Computed values

iron orthoniobate (Pmma, no. 51); r²SCAN+U; heat of formation -2.4 eV per atom
Ni<sub>3</sub>Be<sub>2</sub> (R-3m, no. 166); DFT (PBEsol); volumetric mass density 7.12 g/cm³; E<sub>hull</sub> (compound itself excluded from the hull) 28 meV per atom; DOS(E<sub>F</sub>) 0.39 per eV per atom
full-Heusler Ru<sub>2</sub>TiGa; r2SCAN meta-GGA; elastic shear modulus 99 GPa; E 259 GPa
Zr2BiN (P63/mmc); r2SCAN meta-GGA; magnetic moment per atom 0.0 Bohr magnetons per atom
CuMgAsO4 (Cmcm); r2SCAN meta-GGA; calculated band-gap energy 0.7 eV
Sr<sub>2</sub>MgN<sub>2</sub> (I4/mmm, no. 139); HSE06 hybrid DFT; calculated smallest direct gap 0.31 eV; calculated energy gap including spin-orbit interaction 0.27 eV
weberite-type La<sub>3</sub>TaO<sub>7</sub>, (011) slab, against: InP; band alignment (HSE06, as a correction to r²SCAN+rVV10); HSE06 conduction band offset relative to InP for the most stable surface 2.74 eV; HSE06 valence band offset (hole barrier) from InP at the most stable surface 1.05 eV; lower of the HSE06 electron and hole injection barriers from InP 1.05 eV
Sc<sub>2</sub>Ga<sub>4</sub>O<sub>9</sub> (P6<sub>3</sub>/mcm, no. 193), (11-22) slab; r2SCAN meta-GGA; surface energy per unit area 1.3 J/m^2